compound & space group & system & method & remark & hole mass (harmonic mean over directions) [m_e] \\
\hline
SrSnS3 & R-3 & - & r2SCAN meta-GGA & doubtful & 1.373 \\
monoclinic ordered Cs$_{0.5}$Rb$_{1.5}$AgP$_{0.5}$As$_{0.5}$ & Pm, No. 6 & - & HLE16 & doubtful & 3.223 \\
trigonal CsPbTlCl$_{6}$ (cesium lead thallium chloride) & P312, No. 149 & - & DFT (PBEsol) & doubtful & 7.432 \\
hexagonal GeI$_{2}$ & P6$_{3}$mc, No. 186 & two-dimensional structure, 1 layer & rVV10 & - & 0.886 \\